Calculated properties

| crystal | symmetry | system | measured | functional | remark | result |
|---|---|---|---|---|---|---|
| Ge2 La2 N1 Sc2 | I4/mmm | - | - | HSE06 | - | near-Fermi-level density of states (DOS, window half-width ≈ 0.4 eV) 0.491 states/eV per atom |
| double perovskite Sr2InNbO6(010) surface | P2_1/c | 11.5 Å thick film | - | PBEsol | - | ionization potential 5.8 eV |
| La-438 | I4/mmm | Ge substitutional on Ni (site 1 of 2), 1-in-6 replacement | - | r2SCAN+rVV10 | doubtful: the cells may be in different spin or electronic states, so their differences needn't come from the stated change | substitution energy -0.3 eV |
| Co4 Cu1 Ni3 P4 | I-42m | - | - | r²SCAN | - | heat of formation -0.4 eV per atom |
| MgRuIn2 | Cmcm | Ag substituting for Ru, 1 in 6 | - | r²SCAN | - | near-Fermi-level density of states (DOS, window half-width ≈ 0.4 eV) 0.436 states/eV per atom |
| S1 Zn2 Zr4(100) surface | C2/m | 8.9 Å thick film | - | r²SCAN | - | near-Fermi-level density of states (DOS, window half-width ≈ 0.2 eV) 1.040 states/eV per atom |
| ordered Mg0.5Hg0.25Zn0.25Te(11-20) surface | P3m1 | 11.2 Å thick film | - | AM05 | - | ionization potential 5.2 eV |
| Ca1 Cu1 Ru1 Si2 | I-4m2 | - | - | r2SCAN+SOC | - | volume per atom 16 A^3/atom |
| Hg1 Te3 Zn2(11-20) surface | P3m1 | 6.6 Å thick film | - | HSE06@PBE | - | calculated minimum direct band gap 2.070 eV |
| Hg2 Se2 Te1 Zn1 | P1 | - | - | r²SCAN | - | heat of formation -0.4 eV per atom |
| copper indium disulfide | - | (010)-oriented film, ~8 Å thick, indexed on the ordered crystal's axes, outermost S replaced by Te | - | HSE06 | - | calculated bandgap 1.9 eV |
| Ru1 V4 W1 | Cmmm | - | - | PBEsol | - | θ_D from the mean sound velocity 471.8 K |
| Cd4HgSe5 | R3m | (11-20) surface, 6.5 Å film | - | MGGAC | - | calculated bandgap 2.1 eV |
| MoPt2Si3 | Pmc21 | neutral Pt-on-Si antisite (next to 2 Mo, 4 Pt and 2 Si), 24-atom cell | - | r²SCAN | - | near-Fermi-level density of states (DOS, window half-width ≈ 0.4 eV) 0.343 states/eV per atom |
| B2 Ir1 La1 Ru1 | I-4m2 | - | - | r2SCAN+SOC | - | calculated bandgap 0.0 eV |
| Fe1 H6 Mg1 Rb2 | P-3m1 | neutral H vacancy, calculated in a cell of 60 atoms | - | r2SCAN+rVV10 | - | total spin moment m_s of the cell 1 μB; highest spin magnetic moment among all atomic sites 1.219 μB |
| In3 Se4 | R-3m | two-dimensional (2D) nanosheet, layer number N = 1 | - | LDA | doubtful | E_vac − E_F 5.2 eV |
| wurtzite GaP | P63mc | (11-20) surface, 3.8 Å film | GaP (cubic, F-43m): electron affinity = 3.8 eV | r²SCAN | - | conduction band minimum below the vacuum level 3.8 eV |
| Ba1 Hf4 S8 | R-3m | Cl substitutional on S (site 2 of 2), 1-in-16 replacement | - | optPBE-vdW | doubtful: it includes the strain energy of another functional's geometry | substitution energy 0.5 eV |
| Pd7Ag2 | P-31m | (10-10) surface, 8.3 Å film | - | r²SCAN | - | average nearest-neighbor distance 2.698 angstrom; slab thickness d between the centres of the outermost atoms 7.088 angstrom; shortest interatomic distance 2.648 angstrom |
| Cr3WMo2C6 | P3m1 | - | - | HSE06 | - | elastic stiffness constant C33 941.2 GPa; elastic stiffness constant C44 298.8 GPa; ν_VRH 0.218 |
| Ca3 La1 Mg4 | P4/mmm | neutral Ca vacancy (site 1 of 2), supercell size: 32 atoms, reference: pure elements | - | LDA | - | E_f 1.4 eV |
| Bi4 Se1 Y5(110) surface | I4/m | 13.7 Å thick film | - | LDA | doubtful: it includes the strain energy of another functional's geometry | E_surf 1.0 J m⁻² |
| Bi1 Se1 Y1 | P4/nmm | - | - | MACE-MPA-0 (machine-learned potential) | - | elastic stiffness constant C44 17.16 GPa; ν_VRH 0.310; longitudinal sound velocity v_l (polycrystalline) 3.660 km s⁻¹; transverse sound velocity v_t of the polycrystalline aggregate 1.922 km s⁻¹; θ_D from the mean sound velocity 212.1 K |